DFT results

PtPdTe3S, Ni replacing Pt (Ni_{Pt}) in a sheet, 1 out of 4 by DFT-HSE06 (remark: doubtful) -> work function 4.41 eV
TaIr5 [No. 65], (100)-oriented surface, 7.7 Å thin film by BLYP -> work function 4.21 eV
CaLa2O2 [No. 139], (100)-oriented surface, 8.2 Å thin film by DFT (LDA) -> work function 2.52 eV
Ag2CuAl4 [Imm2], (010) surface, 5.8 Å film by DFT-r2SCAN (remark: doubtful: the cell's symmetry or starting geometry may have kept it from a lower structure) -> work function 4.43 eV
Sc2ZrZn, thin (110)-oriented layer, around 9 Å in thickness, indices relative to the ordered structure's axes, outermost Sc exchanged for Al by mTASK -> work function 3.24 eV
MgCu5, thin (110)-oriented layer, slab thickness ca. 10 Å, Miller indices {311} referred to the underlying cubic lattice by DFT-r2SCAN -> work function 4.45 eV
Ba2InTe4 [No. 11], (100)-oriented surface, 7.8 Å thin film by DFT-HSE06 (remark: doubtful) -> work function 4.63 eV
TiV3 [No. 63], (001)-oriented surface, 8.4 Å thin film by vdW-DF-C09 -> work function 4.06 eV
ordered W0.5Mo0.5Te2, Nb replacing W (Nb_{W}) in a sheet, 1 out of 6 by DFT-HSE06 -> work function 5.01 eV
FePt5 [No. 123], (101)-oriented surface, 8.0 Å thin film by DFT-HSE06 (remark: doubtful) -> work function 5.13 eV
Zr3Ti2TaN6 [No. 12], (010)-oriented surface, 14.0 Å thin film by HISS -> work function 2.62 eV
CoNiCu2 [No. 187], (11-20)-oriented surface, 4.9 Å thin film by DFT-HSE06 -> work function 4.23 eV
YbCuSb [No. 186], (11-20)-oriented surface, 6.7 Å thin film by DFT-PBEsol -> work function 3.76 eV
Y3ScAg2 [No. 123], (110)-oriented surface, 10.1 Å thin film by HSEsol -> work function 3.13 eV
MgPd2Cu [Fm-3m], (110) surface, 10.7 Å film by vdW-DF3-opt2 -> work function 4.57 eV
Ir2Ni3 [No. 166], (10-11)-oriented surface, 9.1 Å thin film by DFT-r2SCAN -> work function 4.88 eV